We ran PET-OMAD-S (machine-learned potential) on Nb2Si3C5 in No. 160 and found that its formation energy is 0.0 eV/atom. We ran DFT (PBEsol) on Cd2Sc3InO8 in No. 166 and found that its static dielectric constant is 15.